DFT results

HCl/InP(110) (0.7 molecules nm⁻² adsorbed on the clean surface), 1.47 nm² cell
functional: rev-vdW-DF2//r2SCAN+rVV10
remark: r2SCAN+rVV10 missed its lab check on level shifts
change in vacuum level on surface modification, aligned to the potential in the slab interior: 0.29 eV

initially bare a-InGaZnO4 with 0.9 HCl adsorbed per nm², 1.16 nm² cell
functional: r2SCAN+rVV10
remark: one patch of a glass that a learned potential made
change in vacuum level on surface modification, aligned to the potential in the slab interior: -0.10 eV

initially bare monoclinic HfO2(-111), after replacing 5.3 O per nm² by 2 F each, 1.31 nm² cell
functional: RPBE//r2SCAN+rVV10
change in vacuum level on surface modification, aligned to the potential in the slab interior: 1.54 eV

(0001)-oriented fluorinated wurtzite ZnO with 5.6 × 10¹⁴ bridging F/cm², after replacement of 1.8 × 10¹⁴ O/cm² with 2 F per O atom, 1.08 nm² cell
functional: RPBE//r2SCAN+rVV10
remark: a rebuilt layer, which a real surface needn't reach; the polar slab has an unscreened field
change in vacuum level on surface modification, aligned to the potential in the slab interior: 0.32 eV

Si(100)-(2×1), with one H on each dimer atom, after replacing 5.1 H per nm² by F, 1.18 nm² cell
functional: RPBE//r2SCAN+rVV10
remark: r2SCAN+rVV10 missed its lab check on level shifts
change in vacuum level on surface modification, aligned to the potential in the slab interior: 1.12 eV

otherwise bare (10-10) surface of β-Si3N4 with 13.6 Cl adatoms per nm², 1.32 nm² cell
functional: RPBE//r2SCAN+rVV10
remark: a rebuilt layer, which a real surface needn't reach
change in vacuum level on surface modification, aligned to the potential in the slab interior: 0.23 eV

4H-SiC(0001), with one H on each top Si atom, after adsorbing 3.1 HCl per nm², 0.98 nm² cell
functional: rev-vdW-DF2//r2SCAN+rVV10
remark: a rebuilt layer, which a real surface needn't reach; on the hexagonally stacked one of this polytype's two terraces; r2SCAN+rVV10 missed its lab check on level shifts
change in vacuum level on surface modification, aligned to the potential in the slab interior: 0.37 eV

monolayer MoS2, after adsorbing 8.6 H per nm², 1.40 nm² cell
functional: HSE06//r2SCAN+rVV10
remark: a rebuilt layer, which a real surface needn't reach
change in vacuum level on surface modification, aligned to the potential in the slab interior: -0.39 eV

HF/GaAs(110) (0.7 molecules nm⁻² adsorbed on the clean surface), 1.35 nm² cell
functional: rev-vdW-DF2//r2SCAN+rVV10
remark: r2SCAN+rVV10 missed its lab check on level shifts
change in vacuum level on surface modification, aligned to the potential in the slab interior: 0.21 eV

initially bare rutile SnO2(110), after adsorbing 7.0 HCl per nm², 1.29 nm² cell
functional: HSE06//r2SCAN+rVV10
remark: a rebuilt layer, which a real surface needn't reach; sensitive to the slab's thickness
change in vacuum level on surface modification, aligned to the potential in the slab interior: 0.36 eV

Ge(111) with top-site H termination (one H per top Ge atom) and 0.8 I per nm² substituted for H, 1.25 nm² cell
functional: HSE06//r2SCAN+rVV10
remark: r2SCAN+rVV10 missed its lab check on level shifts
change in vacuum level on surface modification, aligned to the potential in the slab interior: 0.28 eV

reconstructed clean β-Ga2O3(010) surface after adsorption of 7.3 HF molecules per nm², 1.37 nm² cell
functional: rev-vdW-DF2//r2SCAN+rVV10
remark: a rebuilt layer, which a real surface needn't reach
change in vacuum level on surface modification, aligned to the potential in the slab interior: 0.18 eV

hydroxylated bixbyite In2O3(111), with 3.4 bridging OH per nm², after adsorbing 4.5 HF per nm², 1.78 nm² cell
functional: r2SCAN+rVV10
remark: a rebuilt layer, which a real surface needn't reach
change in vacuum level on surface modification, aligned to the potential in the slab interior: 1.23 eV

initially pristine α-Al2O3(0001) with HBr adsorbed at 2.9 nm⁻², 1.37 nm² cell
functional: r2SCAN+rVV10
change in vacuum level on surface modification, aligned to the potential in the slab interior: 1.98 eV

HCl/GaN(10-10) (1.0 molecules nm⁻² adsorbed on the clean surface), 0.99 nm² cell
functional: RPBE//r2SCAN+rVV10
change in vacuum level on surface modification, aligned to the potential in the slab interior: 0.47 eV

reorganized amorphous SiO2 surface with F after removal of 4.1 O/nm² and addition of 2 F in place of each, 1.45 nm² cell
functional: HSE06//r2SCAN+rVV10
remark: a rebuilt layer, which a real surface needn't reach; one patch of a glass that a learned potential made
change in vacuum level on surface modification, aligned to the potential in the slab interior: 0.11 eV

restructured, hydroxylated h-La2O3(0001) surface bearing OH, after OH-to-Cl exchange at 0.8 sites per nm², 1.20 nm² cell
functional: RPBE//r2SCAN+rVV10
change in vacuum level on surface modification, aligned to the potential in the slab interior: 0.27 eV

initially bare anatase TiO2(101), after replacing 7.8 O per nm² by S, 1.16 nm² cell
functional: r2SCAN+rVV10
change in vacuum level on surface modification, aligned to the potential in the slab interior: 0.87 eV

Si0.5Ge0.5(100)-(2×1) with one H per dimer atom, at an adsorbed HCl amount of 4.9 nm⁻², 1.23 nm² cell
functional: rev-vdW-DF2//r2SCAN+rVV10
remark: a rebuilt layer, which a real surface needn't reach; one random arrangement of the alloy; r2SCAN+rVV10 missed its lab check on level shifts
change in vacuum level on surface modification, aligned to the potential in the slab interior: 0.56 eV

initially bare α-MoO3(010), after adsorbing 1.5 HF per nm², 1.29 nm² cell
functional: rev-vdW-DF2//r2SCAN+rVV10
remark: the slab may be too thin
change in vacuum level on surface modification, aligned to the potential in the slab interior: 0.00 eV

rearranged fluorinated m-ZrO2(-111) with surface F, after HF adsorption to a coverage of 3.0 nm⁻², 1.33 nm² cell
functional: RPBE//r2SCAN+rVV10
remark: a rebuilt layer, which a real surface needn't reach
change in vacuum level on surface modification, aligned to the potential in the slab interior: -0.06 eV

AlN(10-10), with one NH2 on each top Al and one H on each top N, after adsorbing 4.3 HF per nm², 0.93 nm² cell
functional: RPBE//r2SCAN+rVV10
change in vacuum level on surface modification, aligned to the potential in the slab interior: -0.32 eV

fluorine-covered MgO(111) starting from 13.1 bridge-bonded F per nm², after 2.2 substitutions per nm² of one O by 2 F, 0.92 nm² cell
functional: rev-vdW-DF2//r2SCAN+rVV10
remark: a rebuilt layer, which a real surface needn't reach
change in vacuum level on surface modification, aligned to the potential in the slab interior: -1.35 eV